Computed values

| Crystal | Symmetry | Case | Functional | Remark | VBM depth below vacuum [eV] |
|---|---|---|---|---|---|
| Sr2PbSnO6 | #14 | (010) surface, t_film = 11.8 Å | r2SCAN+rVV10 | - | 6.32 |
| FeF2 | C2/m | (110) surface, 12.0 Å film | WC | not the ground state | 4.59 |
| CdZn2STe2 | #156 | (11-20) surface, t_film = 4.2 Å | r2SCAN meta-GGA | - | 5.79 |
| C3NH5Br | - | point defect I_Br in a sheet, doped with 25% iodine | PBEsol+D3 | doubtful | 6.60 |
| CuBiS2 | #43 | (100) surface, t_film = 7.6 Å | HSE06 hybrid DFT | - | 4.69 |
| tricalcium dinitride | #164 | (11-20) surface, t_film = 7.7 Å | r2SCAN+rVV10 | - | 2.94 |
| Ag2HgGeS2Se2 | #42 | (110) surface, t_film = 5.8 Å | HSE06 hybrid DFT | - | 6.37 |
| Mg2SSe | I-42d | (110) surface, 8.2 Å film | r2SCAN meta-GGA | - | 6.48 |
| ZrTeS4 | #10 | 2D sheet, 3 ML | DFT-LDA | - | 6.09 |
| VNbO4 | #88 | (001) surface, t_film = 5.1 Å | HSE06 hybrid DFT | - | 6.11 |
| copper germanium selenide | #36 | (100) surface, t_film = 17.5 Å | r2SCAN meta-GGA | - | 4.80 |
| ordered In0.8Al0.2P | #119 | (100) surface, t_film = 6.1 Å | DFT (PBEsol) | - | 5.24 |